DFT results

Rh16W7O44(ClO4) (Fmmm)
functional: hybrid DFT (HSE06)
computed band gap: 0.78 eV

Ag4CdSi2S7 (Cc)
functional: DFT (r2SCAN)
formation energy: -0.53 eV per atom

CaSb$_2$ (P2$_1$/m, #11)
functional: r2SCAN+rVV10
formation energy: -0.73 eV per atom

PbBiO(AsO$_4$) (C2/m, #12)
functional: r2SCAN, at 0 K, by one route
spontaneous polarisation: 0 μC/cm²